CaZnGe [P6$_{3}$/mmc, no. 194] | PBEsol | DOS near E$_{F}$ (about ±0.2 eV): 0.206 states/eV per atom
NbW$_{3}$Mo$_{6}$(100) slab [P2$_{1}$/m, no. 11], slab thickness = 14.9 Å | r2SCAN | DOS near E$_{F}$ (about ±0.2 eV): 0.673 states/eV per atom
YHfIr$_{2}$ [P4/mmm, no. 123] | PBEsol | DOS near E$_{F}$ (about ±0.2 eV): 0.625 states/eV per atom | average Fermi velocity: 3.809 10⁵ m/s | G$_{Hill}$: 57.30 GPa | VRH-averaged elastic modulus E: 154.7 GPa | C$_{11}$: 228.9 GPa | C$_{12}$: 130.8 GPa
Ti5In4 [I4/mmm], (110) surface, 7.1 Å film | PBEsol | DOS near E$_{F}$ (about ±0.2 eV): 1.341 states/eV per atom
YbPtGe [Pnma], (001) surface, 3.7 Å film | TM | DOS near E$_{F}$ (about ±0.2 eV): 0.404 states/eV per atom
Sc$_{2}$NiIn$_{2}$Sn$_{4}$(100) slab [Cmmm, no. 65], slab thickness = 4.2 Å | PBEsol | DOS near E$_{F}$ (about ±0.2 eV): 0.629 states/eV per atom
LaAg4Al2 [I4/mmm], (100) surface, 7.0 Å film | r2SCAN+SOC (remark: doubtful) | DOS near E$_{F}$ (about ±0.2 eV): 0.494 states/eV per atom
VW$_{2}$Cr$_{3}$ [P4/mmm, no. 123] | HSE06 | DOS near E$_{F}$ (about ±0.2 eV): 0.497 states/eV per atom
TaAuAl(001) slab [P4/nmm, no. 129], slab thickness = 8.7 Å | HSE06 | DOS near E$_{F}$ (about ±0.2 eV): 0.362 states/eV per atom
Ti6PtTe2 [P-62m], (10-10) surface, 18.7 Å film | HSE06 | DOS near E$_{F}$ (about ±0.2 eV): 0.520 states/eV per atom
MnPd$_{4}$(001) slab [I4/m, no. 87], slab thickness = 7.8 Å | r2SCAN (remark: not the ground state) | DOS near E$_{F}$ (about ±0.2 eV): 0.788 states/eV per atom | spin polarization near the Fermi level: -13.91 % | highest spin moment of any atom: 4.444 μB
CoAgCu$_{2}$ [R3m, no. 160] | PBEsol | DOS near E$_{F}$ (about ±0.2 eV): 0.709 states/eV per atom | average Fermi velocity: 4.108 10⁵ m/s | spin polarization near the Fermi level: -56.38 % | highest spin moment of any atom: 1.706 μB
Sc3CAs [Cmcm] | SOGGA | DOS near E$_{F}$ (about ±0.2 eV): 0.833 states/eV per atom
NbFe4B2 [Cmmm], (100) surface, 5.0 Å film | PBEsol | DOS near E$_{F}$ (about ±0.2 eV): 0.967 states/eV per atom | spin polarization near the Fermi level: -15.12 % | highest spin moment of any atom: 2.211 μB
Sc$_{6}$SiS$_{5}$(010) slab [C2/m, no. 12], slab thickness = 5.5 Å | r2SCAN | DOS near E$_{F}$ (about ±0.2 eV): 0.370 states/eV per atom
Y$_{5}$CuIn$_{4}$ [P4/mmm, no. 123] | PBEsol | DOS near E$_{F}$ (about ±0.2 eV): 0.719 states/eV per atom | G$_{Hill}$: 33.04 GPa | VRH-averaged elastic modulus E: 85.02 GPa | C$_{11}$: 94.29 GPa | C$_{12}$: 44.98 GPa | C$_{13}$: 57.77 GPa
Ti$_{4}$Mo$_{3}$(100) slab [C2/m, no. 12], slab thickness = 9.5 Å | r2SCAN | DOS near E$_{F}$ (about ±0.2 eV): 1.198 states/eV per atom
Ni3Te2Se4 [C2/m] | HSE03 | DOS near E$_{F}$ (about ±0.2 eV): 0.442 states/eV per atom
CrCo(001) slab [Pmma, no. 51], slab thickness = 12.9 Å | PBEsol | DOS near E$_{F}$ (about ±0.2 eV): 1.168 states/eV per atom
ZrB$_{12}$(001) slab [Fm$\bar{3}$m, no. 225], slab thickness = 7.4 Å | PBEsol | DOS near E$_{F}$ (about ±0.2 eV): 0.231 states/eV per atom
Sr$_{3}$Cu$_{2}$Ge$_{3}$(010) slab [Cmcm, no. 63], slab thickness = 11.4 Å | HSE12s | DOS near E$_{F}$ (about ±0.2 eV): 0.608 states/eV per atom
Ta2CSb2 [R-3m] | optB88-vdW | DOS near E$_{F}$ (about ±0.2 eV): 0.442 states/eV per atom
Ca5LaN4 [C2/m] | OFR2 | DOS near E$_{F}$ (about ±0.2 eV): 0.245 states/eV per atom
Nb3WCN3(11-20) surface [No. 156], 5.9 Å film | PBEsol | DOS near E$_{F}$ (about ±0.2 eV): 0.633 states/eV per atom